{"formula": "Cu5NiPt2", "sg": "Pmmm", "xc": "r2SCAN", "calculated band gap [eV]": 0.00}
{"formula": "C16H4Cl4N4", "sg": "P-1", "case": "(001) in-plane biaxial strain of +1%, no out-of-plane cell relaxation", "xc": "PBE0", "calculated band gap [eV]": 2.99}
{"formula": "ordered Rb1.5Na0.5S", "sg": "P-4m2", "xc": "HSE06", "calculated band gap [eV]": 2.78}
{"formula": "AsCu3Te4", "sg": "I-42m", "case": "constrained to the Cu3SbTe4 lattice", "xc": "HSE06", "calculated band gap [eV]": 0.00}
{"formula": "tetragonal palladium(II) fluoride", "case": "rutile-type starting structure", "xc": "HSE12s", "remark": "doubtful", "calculated band gap [eV]": 0.79}
{"formula": "CsMgPbRb", "sg": "Ama2", "xc": "HSE12s", "calculated band gap [eV]": 0.20}
{"formula": "CaHfN2", "sg": "P4/nmm", "xc": "DD-RSH-CAM", "calculated band gap [eV]": 3.12}
{"formula": "AlPo2Tl", "sg": "I4/mcm", "case": "+4.5% (001) biaxial strain", "xc": "HSEsol", "calculated band gap [eV]": 0.37}